r2SCAN meta-GGA gives FeTiSi₂ [Pbam, orthorhombic] a maximum local spin magnetic moment μ_spin within a sphere of 1.67 Bohr magnetons and an energy difference E_non-AM − EAM between the most stable non-altermagnetic and altermagnetic orders of -25 meV per magnetic atom.

r2SCAN meta-GGA predicts that In₂IrSm [Cmcm, orthorhombic] has an Im ε_inter at ħω = 0.5 eV of 45, an Im ε_inter at ħω = 0.75 eV of 28, an Im ε_inter at ħω = 1 eV of 27, an Im ε_inter at ħω = 1.25 eV of 19, an Im ε_inter at ħω = 1.5 eV of 18 and an Im ε_inter at ħω = 2 eV of 19.

r2SCAN meta-GGA predicts that GaTiNi₂ [P6₃/mmc, hexagonal] has a Ga 4p electron count per atom (filled states) of 2.8 and an occupied Ga 4p band center relative to the Fermi level of -3.52 eV.

r²SCAN+rVV10 gives Mn4In4Se5S5 [Cm] a volume of 24 Å^3/atom.

r2SCAN meta-GGA predicts that NiZr₆Si₂ [P6̄2m, hexagonal] has a volume of 19 Å^3/atom.

r2SCAN meta-GGA predicts that Ga₃MgBa₃ [P6₃/mmc, hexagonal] has an unscreened plasma frequency of 1.62 eV, an RMS Fermi velocity of 2.77 ×10⁵ m/s, a resistivity–mean free path product (ρλ) of 57.0 ×10⁻¹⁶ Ω m², a lowest free-carrier plasma energy of 1.46 eV, a maximum Drude plasma frequency of 1.90 eV and a product of bulk resistivity and mean free path (ρ0λ) along the optimal axis of 41.1 ×10⁻¹⁶ Ω m².

r²SCAN+rVV10 predicts that La₄Ba₂Sb₃O₂ [I4/mmm, tetragonal] has a shear modulus of 29.5 GPa, a Young's modulus of 75.2 GPa, a Poisson's ratio of 0.28, a density of 6.12 g/cm3, a bulk modulus (K) of 55.2 GPa and a universal anisotropy index A^U of 0.28.

HSE06 hybrid DFT gives BiInAu₃Sb [P2₁/m, monoclinic] a calculated energy gap of 0.0 eV.

r2SCAN meta-GGA gives Cr₂La₂Si₂N [C2/m, monoclinic] an electric field gradient Vzz at La of 5.53 ×10²¹ V/m², a La quadrupolar asymmetry parameter ηQ of 0.71, a magnitude of CQ(La) of 27.5 MHz, a maximum lanthanum nuclear quadrupole resonance (NQR) frequency of 5.59 MHz, an electric field gradient Vzz at Cr of -2.90 ×10²¹ V/m² and a Cr quadrupolar asymmetry parameter ηQ of 0.76.

r2SCAN meta-GGA gives ordered Mg₀.₇₅Zn₀.₂₅ [Cmcm, orthorhombic] an electric field gradient Vzz at Zn of -3.46 ×10²¹ V/m², a Zn quadrupolar asymmetry parameter ηQ of 0.76, a magnitude of CQ(Zn) of 10.2 MHz and a maximum zinc nuclear quadrupole resonance (NQR) frequency of 2.81 MHz.

r2SCAN meta-GGA gives Al₃Au₄CaSr₂ [P4̄m2, tetragonal] an abs. cross section per particle volume (small sphere in water, 400–700 nm) of 26 μm²/μm³ and an abs. cross section per particle volume (small sphere in water, 700–1350 nm) of 4.7 μm²/μm³.

r2SCAN meta-GGA predicts that cubic Hf3N4 [I-43d] has a ⟨V_Bader⟩(Hf) of 10.0 Å³ and a ⟨V_Bader⟩(N) of 11.4 Å³.

r2SCAN meta-GGA gives BiBaO₃ [R3̄, rhombohedral] an unscreened plasma frequency of 0.50 eV, an RMS Fermi velocity of 2.41 ×10⁵ m/s, a resistivity–mean free path product (ρλ) of 489 ×10⁻¹⁶ Ω m², a lowest free-carrier plasma energy of 0.12 eV, a maximum Drude plasma frequency of 0.60 eV and a product of bulk resistivity and mean free path (ρ0λ) along the optimal axis of 333 ×10⁻¹⁶ Ω m².

r²SCAN with spin–orbit coupling predicts that Sn₂Rb₂CsF₇ [C2/m, monoclinic] has a band gap Eg including spin-orbit coupling (r2SCAN) of 3.60 eV.

r2SCAN meta-GGA predicts that spinel In₂MgO₄ [Fd3̄m, cubic] has an energy separation ΔE to the next valence band of 0.00 eV.

r2SCAN meta-GGA predicts that ZrHf₂Sc [R3m, rhombohedral] has a formation enthalpy of 0.1 eV/atom.

r2SCAN meta-GGA gives β-Al₃Dy a real part of the dielectric function at 633 nm of 0.30 and an imaginary part of the relative permittivity at 633 nm of 32.

r2SCAN meta-GGA predicts that the Mössbauer signal from 99Ru nuclei in RuNi₂Y₆ [Immm, orthorhombic] has an average Mössbauer isomer shift (IS) referenced to ruthenium metal of -0.05 mm/s.

r²SCAN+U shifted to the HSE06 gap gives Ba2Fe2O5 [P4/mmm] a calculated absorption threshold measured from the band-gap energy of 1.04 eV, a threshold energy for direct absorption of 10 per micrometer of 3.81 eV, an α at 589 nm (direct transitions only) of 0.00 per μm and an ideal solar cell efficiency for a 0.5 μm thick absorber with direct absorption only of 2.2 %.

r²SCAN shifted to the HSE06 gap gives ordered Sn₀.₅Ge₀.₅O₂ [Cmmm, orthorhombic] a long-wavelength refractive index of 1.94, an optical dielectric constant of 3.77, a n(589 nm) of 1.98, a birefringence Δn at long wavelengths of 0.079, a Δn at 589 nm of 0.073 and an Abbe's number of 36.

r2SCAN meta-GGA gives BePt₄Ce₂Si₃ [P4̄m2, tetragonal] a Ce 5d PDOS at EF (states/eV/Ce atom) of 0.68, a Ce 4f PDOS at EF (states/eV/Ce atom) of 1.15, a Pt 5d PDOS at EF (states/eV/Pt atom) of 0.33 and a Si 3p PDOS at EF (states/eV/Si atom) of 0.35.

r2SCAN meta-GGA predicts that Y2Pd2Ge [C2/c] has a formation enthalpy of -0.9 eV/atom.

r2SCAN meta-GGA predicts that Ag₂Sr₂SeSF₂ [P4mm, tetragonal] has a F 2p electron count per atom (filled states) of 5.8 and a DOS-weighted average of E − E_VBM over occupied F 2p states of -5.14 eV.

r²SCAN+U predicts that Ba2PrUO6 [I4/m] has a density-of-states mass of conduction electrons of 5.0 m_e, an effective density of states in the conduction band at 300 K of 2.8e+20 cm⁻³, an energy of the next same-spin conduction band above the lowest conduction band of 0.08 eV, a mh* (DOS) of 34 m_e, a valence band effective density of states Nv at 300 K of 5e+21 cm⁻³ and a VB1–VB2 splitting in the spin channel of the VBM of 1.39 eV.

r2SCAN meta-GGA predicts that In₂Au₄Ba [I4/mmm, tetragonal] has a 450 nm reflectance of 63 %, a 550 nm reflectance of 68 %, a 633 nm reflectance of 69 % and a 650 nm reflectance of 69 %.

GW (G0W0@r²SCAN) gives monoclinic VInO₄ [C2/m, monoclinic] a calculated direct gap Eg^dir of 5.36 eV, a QP weight at the VBM of 0.74, a Z factor at the conduction band edge of 0.75, a bandgap calculated with spin–orbit coupling (SOC) of 5.24 eV and a calculated Eg^dir (with SOC) of 5.36 eV.

r²SCAN+U gives Fe₂K₉O₇ [P2₁3, cubic] a magnetization of 0.32 T.

r²SCAN+U predicts that CrMn₃O₆ [R3̄, rhombohedral] has a ⟨V_Bader⟩(Mn) of 8.3 Å³, a ⟨V_Bader⟩(Cr) of 7.4 Å³ and a ⟨V_Bader⟩(O) of 11.7 Å³.

r2SCAN meta-GGA predicts that Ta₃S₂ [Aem2, orthorhombic] has a CIELAB lightness of 76, a colour parameter a* of 1, a CIE 1976 b* coordinate of 3 and a metric chroma C*ab of 3.

r²SCAN with spin–orbit coupling predicts that C₃₈H₃₀N₂O₂ [P1̄, triclinic] has a band gap Eg including spin-orbit coupling (r2SCAN) of 2.16 eV.

r2SCAN meta-GGA gives Al₂Ga₂Mn₁₁V [R3̄m, rhombohedral] a V 3d electron count per atom (filled states) of 3.9, an occupied V 3d band center relative to the Fermi level of -2.08 eV, a Mn 3d electron count per atom (filled states) of 5.6, an occupied Mn 3d band center relative to the Fermi level of -3.35 eV, a Ga 4s electron count per atom (filled states) of 1.3 and an occupied Ga 4s band center relative to the Fermi level of -7.45 eV.

r2SCAN meta-GGA predicts that ZnNi₂La₂ [Cmmm, orthorhombic] (remark: metallic, and in good metals electrons carry most of the heat) has a B/G of 3.31, a longitudinal sound velocity of 3.50 km s⁻¹, a vt of 1.62 km s⁻¹, an average sound velocity of 1.83 km s⁻¹, a TD of 196 K and a minimal lattice thermal conductivity (k_min) of 0.49 W/mK.